When a complex of substitutional Ge and substitutional Be in diamond (C) (lowest-energy structure taken separately for each charge) is calculated with HSE (remark: the pair may not be bound), the transition level above the valence band top at a hydrostatic volume change of -1.5% (-1/-2) is 4.400 eV, the transition level above the valence band top at a hydrostatic volume change of +1.5% (-1/-2) is 4.296 eV, the transition level above the valence band top at -2% biaxial strain in the (001) plane in the most favourable orientation (-1/-2) is 4.347 eV, the transition level above the valence band top at +2% biaxial strain in the (001) plane in the most favourable orientation (-1/-2) is 3.992 eV, the transition level above the valence band top at -1% strain under uniaxial stress along [110] in the most favourable orientation (-1/-2) is 4.390 eV and the transition level above the valence band top at +1% strain under uniaxial stress along [110] in the most favourable orientation (-1/-2) is 4.312 eV.
We ran DD-PBE0 on HSE06 geometries on C on N's site next to O on N's site in wurtzite AlN (P63mc) (charge +1, spin 1/2, about C1 symmetry, nucleus: Al with 2 N at 1.86 to 1.87 Å, 1 C at 1.91 Å and 1 O at 1.96 Å, 1.91 Å from the atom with the most spin) (remark: the isotropic part lacks core polarization) and found that its isotropic ²⁷Al hyperfine coupling a is -32.8 MHz and its axial ²⁷Al hyperfine coupling b (A∥ = a + 2b) is 0.71 MHz.